Formula, System, Functional, Remark, Result
the reaction C2H2* + O* → CHC* + OH* on Mo(110), -, harmonic transition-state theory on r²SCAN+rVV10//rev-vdW-DF2, the same calculation in rev-vdW-DF2 missed its lab check on barriers, "log₁₀(k1/s⁻¹), forward step, per site with θ = 1 for each adsorbed reactant, T = 200 °C -5.0; log₁₀(k1/s⁻¹), forward step, per site with θ = 1 for each adsorbed reactant, T = 300 °C -1.8; log₁₀(k1/s⁻¹), forward step, per site with θ = 1 for each adsorbed reactant, T = 400 °C 0.4; lg(k_rev/s⁻¹) at 300 °C, site-normalised, unit coverages 7.6"
elementary step COOH* + * → COH* + O* on Ru(10-15), -, harmonic transition-state theory on rev-vdW-DF2, this method missed its lab check on barriers, "log10 of the forward rate constant in s⁻¹ at 200 °C 2.8; log10 of the forward rate constant in s⁻¹ at 300 °C 4.4; log10 of the forward rate constant in s⁻¹ at 400 °C 5.6; lg(k_rev/s⁻¹) at 300 °C, site-normalised, unit coverages -1.4"
elementary step *Al(CH3CH(CH2)CH3)F2 → *Al(CH3CH(CH2)CH3)F + *F on IrAl(110) (Al/Ir-terminated), -, harmonic transition-state theory on rev-vdW-DF2, this method missed its lab check on barriers, "log10 of the forward rate constant in s⁻¹ at 200 °C 5.0; log10 of the forward rate constant in s⁻¹ at 300 °C 6.4; log10 of the forward rate constant in s⁻¹ at 400 °C 7.4; lg(k_rev/s⁻¹) at 300 °C, site-normalised, unit coverages 11.7; log10 of the probability of reaction per surface impingement from the gas at 300 °C 0.0"
"loss of one H atom from adsorbed CH3CH2CH2 to the surface, forming CH3CHCH2* and H*, on Al-terminated RuAl(100)", -, harmonic transition-state theory on r²SCAN+rVV10//rev-vdW-DF2, the same calculation in rev-vdW-DF2 missed its lab check on barriers, "log10 of the forward rate constant in s⁻¹ at 200 °C 2.1; log10 of the forward rate constant in s⁻¹ at 300 °C 4.0; log10 of the forward rate constant in s⁻¹ at 400 °C 5.3; lg(k_rev/s⁻¹) at 300 °C, site-normalised, unit coverages 9.6"
the reaction CH3C(CH)N* → CH3C(C)N* + H* on Al/Ni-terminated NiAl(110), -, harmonic transition-state theory on RPBE//rev-vdW-DF2, -, "log10 of the forward rate constant in s⁻¹ at 200 °C 2.6; log10 of the forward rate constant in s⁻¹ at 300 °C 4.4; log10 of the forward rate constant in s⁻¹ at 400 °C 5.7; lg(k_rev/s⁻¹) at 300 °C, site-normalised, unit coverages 8.2"
surface dissociation step CH2C(N)NH2* + * → CH2C(N)NH* + H* on Ni/Si-terminated NiSi(111), -, harmonic transition-state theory on r²SCAN+rVV10//rev-vdW-DF2, the same calculation in rev-vdW-DF2 missed its lab check on barriers; the surface itself rearranges, "log10 of the forward rate constant in s⁻¹ at 200 °C 3.0; log10 of the forward rate constant in s⁻¹ at 300 °C 4.6; log10 of the forward rate constant in s⁻¹ at 400 °C 5.7; lg(k_rev/s⁻¹) at 300 °C, site-normalised, unit coverages 0.0"
reaction Ir(MeCp)(cod)* → Ir(cyclo[C(CH2)CHCHCHCH])(cod)* + H* on Ir(111) precovered with 0.6 (MeCp) per nm², "1.61 nm² cell, cod: 1,5-cyclooctadiene", harmonic transition-state theory on r²SCAN+rVV10//rev-vdW-DF2, "the same calculation in rev-vdW-DF2 missed its lab check on clean surfaces' barriers; may be too fast, as any rise to the separated fragments isn't counted", log10 of the forward rate constant in s⁻¹ at 200 °C 6.0; log10 of the forward rate constant in s⁻¹ at 300 °C 7.2; log10 of the forward rate constant in s⁻¹ at 400 °C 8.0
the reaction Ir(cyclo[CCHCHCHCH])* → Ir* + cyclo[CCHCHCHCH]* on Si-terminated IrSi(011) (axes b < a < c), -, harmonic transition-state theory on r²SCAN+rVV10//rev-vdW-DF2, the same calculation in rev-vdW-DF2 missed its lab check on barriers; the saddle has no imaginary mode on a rigid slab, "log10 of the forward rate constant in s⁻¹ at 200 °C -6.0; log10 of the forward rate constant in s⁻¹ at 300 °C -2.7; log10 of the forward rate constant in s⁻¹ at 400 °C -0.4; lg(k_rev/s⁻¹) at 300 °C, site-normalised, unit coverages 7.6"
decomposition of adsorbed Al(N(CH3)2)3I to adsorbed Al(N(CH3)2)2I and adsorbed N(CH3)2 on Al3Ta(110) with Al termination, -, harmonic transition-state theory on RPBE//rev-vdW-DF2, "the barrier may be too low, as DFT didn't follow the whole path", "log10 of the forward rate constant in s⁻¹ at 200 °C 10.3; log10 of the forward rate constant in s⁻¹ at 300 °C 10.7; log10 of the forward rate constant in s⁻¹ at 400 °C 11.0; lg(k_rev/s⁻¹) at 300 °C, site-normalised, unit coverages -1.3"
"Co–H bond cleavage in adsorbed CoH on Co(0001), leaving Co* and H*", -, harmonic transition-state theory on optB88-vdW//rev-vdW-DF2, the same calculation in rev-vdW-DF2 missed its lab check on barriers; the saddle is mainly another motion than the bond's breaking, "log10 of the forward rate constant in s⁻¹ at 200 °C 12.6; log10 of the forward rate constant in s⁻¹ at 300 °C 12.7; log10 of the forward rate constant in s⁻¹ at 400 °C 12.8; lg(k_rev/s⁻¹) at 300 °C, site-normalised, unit coverages 10.4"
surface reaction SiFI3(a) → SiFI2(a) + I(a) on the Si termination of hexagonal MoSi2(10-11), -, harmonic transition-state theory on optB88-vdW//rev-vdW-DF2, the same calculation in rev-vdW-DF2 missed its lab check on barriers, log10 of the forward rate constant in s⁻¹ at 200 °C 6.1; log10 of the forward rate constant in s⁻¹ at 300 °C 7.3; log10 of the forward rate constant in s⁻¹ at 400 °C 8.1; log10 of the probability of reaction per surface impingement from the gas at 300 °C -3.3
the reaction CH3CH(CH2)OH* → CH3CH(CH)OH* + H* on Rh(111), -, harmonic transition-state theory on r²SCAN+rVV10//rev-vdW-DF2, the same calculation in rev-vdW-DF2 missed its lab check on barriers; the slab's lower magnetic state isn't used, "log10 of the forward rate constant in s⁻¹ at 200 °C 10.7; log10 of the forward rate constant in s⁻¹ at 300 °C 11.1; log10 of the forward rate constant in s⁻¹ at 400 °C 11.3; lg(k_rev/s⁻¹) at 300 °C, site-normalised, unit coverages 7.6"
the reaction Co(tmeda)* → Co* + tmeda* on Si-terminated CoSi2(111) precovered with 16.1 Si per nm², "1.12 nm² cell, tmeda: tetramethylethylenediamine", harmonic transition-state theory on rev-vdW-DF2, this method missed its lab check on clean surfaces' barriers, "log10 of the forward rate constant in s⁻¹ at 200 °C 3.8; log10 of the forward rate constant in s⁻¹ at 300 °C 5.8; log10 of the forward rate constant in s⁻¹ at 400 °C 7.2; lg(k_rev/s⁻¹) at 300 °C, site-normalised, unit coverages 11.4"
the reaction OH* → H* + O* on Si-terminated TaSi2(10-12), -, harmonic transition-state theory on rev-vdW-DF2, this method missed its lab check on barriers, log10 of the forward rate constant in s⁻¹ at 200 °C 6.6; log10 of the forward rate constant in s⁻¹ at 300 °C 7.7; log10 of the forward rate constant in s⁻¹ at 400 °C 8.5
the reaction Ti(N(CH3)2)2* + H* → Ti(N(CH3)2)* + HN(CH3)2* on N/Ti-terminated TiN(100), -, harmonic transition-state theory on rev-vdW-DF2, "this method missed its lab check on barriers; the saddle is only one stage's, and another may be higher; DFT didn't follow the whole path", "log₁₀(k1/s⁻¹), forward step, per site with θ = 1 for each adsorbed reactant, T = 200 °C -5.6; log₁₀(k1/s⁻¹), forward step, per site with θ = 1 for each adsorbed reactant, T = 300 °C -2.3; log₁₀(k1/s⁻¹), forward step, per site with θ = 1 for each adsorbed reactant, T = 400 °C 0.1; lg(k_rev/s⁻¹) at 300 °C, site-normalised, unit coverages 8.3"
"loss of one H atom from adsorbed SiH2F to the surface, forming SiHF* and H*, on Si-terminated Mo5Si3(110)", -, harmonic transition-state theory on rev-vdW-DF2, "this method missed its lab check on barriers; the barrier may be too low, as DFT didn't follow the whole path", "log10 of the forward rate constant in s⁻¹ at 200 °C 6.3; log10 of the forward rate constant in s⁻¹ at 300 °C 7.4; log10 of the forward rate constant in s⁻¹ at 400 °C 8.2; lg(k_rev/s⁻¹) at 300 °C, site-normalised, unit coverages 6.7"
splitting of chemisorbed Ni(CH2CHCH) into a nickel adatom and adsorbed CH2CHCH on Ni(111), -, harmonic transition-state theory on rev-vdW-DF2, this method missed its lab check on barriers, "log10 of the forward rate constant in s⁻¹ at 200 °C 8.9; log10 of the forward rate constant in s⁻¹ at 300 °C 9.6; log10 of the forward rate constant in s⁻¹ at 400 °C 10.0; lg(k_rev/s⁻¹) at 300 °C, site-normalised, unit coverages 11.2"
WBr* + H* → W* + HBr* on the silicon-terminated (112) surface of tetragonal WSi2, -, harmonic transition-state theory on RPBE//rev-vdW-DF2, no saddle was found on the path, "log₁₀(k1/s⁻¹), forward step, per site with θ = 1 for each adsorbed reactant, T = 200 °C -16.7; log₁₀(k1/s⁻¹), forward step, per site with θ = 1 for each adsorbed reactant, T = 300 °C -11.3; log₁₀(k1/s⁻¹), forward step, per site with θ = 1 for each adsorbed reactant, T = 400 °C -7.4"
elementary step CH2NH* + * → CH2N* + H* on Pt(111), -, harmonic transition-state theory on rev-vdW-DF2, this method missed its lab check on barriers, "log10 of the forward rate constant in s⁻¹ at 200 °C 1.6; log10 of the forward rate constant in s⁻¹ at 300 °C 3.7; log10 of the forward rate constant in s⁻¹ at 400 °C 5.2; lg(k_rev/s⁻¹) at 300 °C, site-normalised, unit coverages 3.1; log10 of the probability of reaction per surface impingement from the gas at 300 °C -1.4"
surface dissociation step CH3C(CH2)OH* + * → CH3C(CH)OH* + H* on Al/Rh-terminated RhAl(110), -, harmonic transition-state theory on RPBE//rev-vdW-DF2, -, "log10 of the forward rate constant in s⁻¹ at 200 °C 8.1; log10 of the forward rate constant in s⁻¹ at 300 °C 8.9; log10 of the forward rate constant in s⁻¹ at 400 °C 9.5; lg(k_rev/s⁻¹) at 300 °C, site-normalised, unit coverages 8.2; log10 of the probability of reaction per surface impingement from the gas at 300 °C -9.0"
the reaction COH* → OH* + C* on Si-terminated C54-TiSi2(111), -, harmonic transition-state theory on rev-vdW-DF2, this method missed its lab check on barriers, log10 of the forward rate constant in s⁻¹ at 200 °C 10.1; log10 of the forward rate constant in s⁻¹ at 300 °C 10.5; log10 of the forward rate constant in s⁻¹ at 400 °C 10.8
the reaction CH3CH2CH2CH3* → CH3CH2CH2CH2* + H* on W(110), -, harmonic transition-state theory on optB88-vdW//rev-vdW-DF2, the same calculation in rev-vdW-DF2 missed its lab check on barriers, "log10 of the forward rate constant in s⁻¹ at 200 °C 5.6; log10 of the forward rate constant in s⁻¹ at 300 °C 6.8; log10 of the forward rate constant in s⁻¹ at 400 °C 7.6; lg(k_rev/s⁻¹) at 300 °C, site-normalised, unit coverages 1.8; log10 of the probability of reaction per surface impingement from the gas at 300 °C -4.3"
elementary step CH2NH2* → CHNH2* + H* on the N-terminated (10-11) surface of ε-phase TaN, -, harmonic transition-state theory on RPBE//rev-vdW-DF2, -, "log10 of the forward rate constant in s⁻¹ at 200 °C 5.1; log10 of the forward rate constant in s⁻¹ at 300 °C 6.4; log10 of the forward rate constant in s⁻¹ at 400 °C 7.4; lg(k_rev/s⁻¹) at 300 °C, site-normalised, unit coverages 1.1"
the reaction CH3C* → CH3* + C* on Si-terminated MnP-type RhSi(011) (axes b < a < c), -, harmonic transition-state theory on rev-vdW-DF2, this method missed its lab check on barriers, "log10 of the forward rate constant in s⁻¹ at 200 °C -5.5; log10 of the forward rate constant in s⁻¹ at 300 °C -2.2; log10 of the forward rate constant in s⁻¹ at 400 °C 0.1; lg(k_rev/s⁻¹) at 300 °C, site-normalised, unit coverages -1.7"